{"compound": "ordered Si0.5Sn0.5", "space_group": "Fmmm", "system": "neutral point defect Sn_Si, 48-site supercell", "method": "DFT (LDA)", "density of states within about 0.4 eV of the Fermi level [states/eV per atom]": 0.140}
{"compound": "La4Ag3Zn", "space_group": "P4/mmm", "system": "point defect In_Zn, sublattice concentration 1/4", "method": "DFT-HSE06", "density of states within about 0.4 eV of the Fermi level [states/eV per atom]": 0.789}
{"compound": "AgGa6", "space_group": "P4/mmm", "system": "point defect Sn_Ga (12-fold site), sublattice concentration 1/24", "method": "HSEsol", "density of states within about 0.4 eV of the Fermi level [states/eV per atom]": 0.318}
{"compound": "Y3O", "space_group": "R-3c", "system": "P substituting for O, 1 in 8", "method": "BEEF-vdW", "density of states within about 0.4 eV of the Fermi level [states/eV per atom]": 1.115}
{"compound": "β-molybdenum digermanide", "method": "DFT (LDA)", "density of states within about 0.4 eV of the Fermi level [states/eV per atom]": 0.256}
{"compound": "PdCu2Se4", "space_group": "Imma", "method": "r²SCAN+SOC", "density of states within about 0.4 eV of the Fermi level [states/eV per atom]": 0.609}
{"compound": "D022 tantalum trialuminide", "system": "point defect Mn_Ta, sublattice concentration 1/9", "method": "r²SCAN+rVV10", "density of states within about 0.4 eV of the Fermi level [states/eV per atom]": 0.184, "spin polarisation near the Fermi level [%]": -0.53, "net spin moment of the cell [μB]": 2.435, "largest spin moment on one atom [μB]": 2.973}
{"compound": "Sr3Mn2FeO9", "space_group": "P3m1", "method": "DFT-r2SCAN", "remark": "doubtful", "density of states within about 0.4 eV of the Fermi level [states/eV per atom]": 0.215, "spin polarisation near the Fermi level [%]": 54.16}
{"compound": "SrLa3Ti4O12", "space_group": "Pmm2", "system": "point defect Cl_O (site 2 of 6), sublattice concentration 1/24", "method": "DFT-PBEsol", "density of states within about 0.4 eV of the Fermi level [states/eV per atom]": 0.419}
{"compound": "Mn5FeGe3", "space_group": "P63/mcm", "system": "neutral Ge vacancy, 36-atom cell", "method": "DFT-HSE06", "density of states within about 0.4 eV of the Fermi level [states/eV per atom]": 0.404, "spin polarisation near the Fermi level [%]": -35.69, "net spin moment of the cell [μB]": 86.63, "largest spin moment on one atom [μB]": 4.002}
{"compound": "HfCuSn", "space_group": "P63mc", "system": "Zr substituting for Hf, 1 in 12", "method": "r²SCAN+SOC", "density of states within about 0.4 eV of the Fermi level [states/eV per atom]": 0.344}
{"compound": "NbMoSn2S8", "space_group": "Pmm2", "system": "neutral point defect Mo_Sn (site 1 of 2), 24-site supercell", "method": "rev-vdW-DF2", "density of states within about 0.4 eV of the Fermi level [states/eV per atom]": 0.524}
{"compound": "Sr2Ag3In6", "space_group": "P31m", "method": "DFT-HSE06", "density of states within about 0.4 eV of the Fermi level [states/eV per atom]": 0.357}
{"compound": "La2Zn4SnGe3", "space_group": "P-4m2", "system": "neutral point defect B_i, 30-site supercell", "method": "HSE12s", "density of states within about 0.4 eV of the Fermi level [states/eV per atom]": 0.240}
{"compound": "CoPtNi2", "space_group": "I4/mmm", "system": "Cu substituting for Co, 1 in 8", "method": "DFT-HSE06", "remark": "doubtful: the cell isn't fully relaxed", "density of states within about 0.4 eV of the Fermi level [states/eV per atom]": 0.326, "spin polarisation near the Fermi level [%]": -43.16, "net spin moment of the cell [μB]": 33.44, "largest spin moment on one atom [μB]": 2.397}
{"compound": "MgTaRuCo", "space_group": "F-43m", "method": "DFT-HSE06", "density of states within about 0.4 eV of the Fermi level [states/eV per atom]": 0.121}
{"compound": "Mg6Rh2Pd", "space_group": "P-3m1", "method": "DFT-r2SCAN", "density of states within about 0.4 eV of the Fermi level [states/eV per atom]": 0.319}
{"compound": "Y2Pt3ZnGa4", "space_group": "P-4m2", "system": "neutral point defect v_Ga (site 3 of 3), 30-site supercell", "method": "DFT-PBEsol", "density of states within about 0.4 eV of the Fermi level [states/eV per atom]": 0.507}
{"compound": "Sr2Mg5In3", "space_group": "P-4m2", "system": "neutral point defect In_Mg (site 4 of 4), 30-site supercell", "method": "HSE12s", "density of states within about 0.4 eV of the Fermi level [states/eV per atom]": 0.393}
{"compound": "Nb3Ru4Cu", "space_group": "I4/mmm", "system": "neutral point defect v_Nb (8-fold site), 32-site supercell", "method": "GAM", "density of states within about 0.4 eV of the Fermi level [states/eV per atom]": 0.617}
{"compound": "MnAl5", "space_group": "P6322", "method": "OFR2", "density of states within about 0.4 eV of the Fermi level [states/eV per atom]": 0.419}
{"compound": "GdNiAl", "space_group": "P-62m", "system": "Zr substituting for Gd, 1 in 9", "method": "HISS", "density of states within about 0.4 eV of the Fermi level [states/eV per atom]": 0.504, "spin polarisation near the Fermi level [%]": 3.53, "net spin moment of the cell [μB]": 59.14, "largest spin moment on one atom [μB]": 7.162}
{"compound": "Ag7Zn2Ga2", "space_group": "Imm2", "method": "DFT-HSE06", "density of states within about 0.4 eV of the Fermi level [states/eV per atom]": 0.216}
{"compound": "CaLa3Bi4", "space_group": "Pm-3m", "method": "DFT-r2SCAN", "density of states within about 0.4 eV of the Fermi level [states/eV per atom]": 0.714}
{"compound": "Ti6Rh7Al16", "space_group": "Fm-3m", "method": "DFT-PBEsol", "density of states within about 0.4 eV of the Fermi level [states/eV per atom]": 0.559}
{"compound": "Ta2Nb4Si5", "space_group": "C2/c", "system": "point defect Hf_Ta, sublattice concentration 1/8", "method": "DFT-r2SCAN", "density of states within about 0.4 eV of the Fermi level [states/eV per atom]": 0.465}
{"compound": "Ru2Co7Cu7", "space_group": "P3m1", "system": "Ir substituting for Co (site 5 of 7), 14.3% Ir", "method": "DFT-PBEsol", "density of states within about 0.4 eV of the Fermi level [states/eV per atom]": 0.836, "spin polarisation near the Fermi level [%]": -31.19, "net spin moment of the cell [μB]": 9.225, "largest spin moment on one atom [μB]": 1.708}
{"compound": "Pt4Cu5Ge", "space_group": "P-1", "system": "neutral point defect v_Pt (next to 7 Cu, 2 Ge and 3 Pt), 30-site supercell", "method": "optB88-vdW", "density of states within about 0.4 eV of the Fermi level [states/eV per atom]": 0.337}
{"compound": "trimolybdenum phosphide", "space_group": "I-42m", "system": "point defect Se_P, 25% Se doping", "method": "DFT-PBEsol", "density of states within about 0.4 eV of the Fermi level [states/eV per atom]": 0.720}
{"compound": "HfAu5", "space_group": "C2/m", "system": "neutral Au vacancy (site 2 of 3), 36-atom cell", "method": "DFT-HSE06", "density of states within about 0.4 eV of the Fermi level [states/eV per atom]": 0.353}
{"compound": "Nb4AuSiC2", "space_group": "P-6m2", "system": "neutral point defect Si_C, 32-site supercell", "method": "r²SCAN+SOC", "density of states within about 0.4 eV of the Fermi level [states/eV per atom]": 0.489}
{"compound": "Ti2AlN", "space_group": "R3m", "system": "Nb substituting for Ti (site 2 of 2), 1 in 14", "method": "optPBE-vdW", "density of states within about 0.4 eV of the Fermi level [states/eV per atom]": 0.444}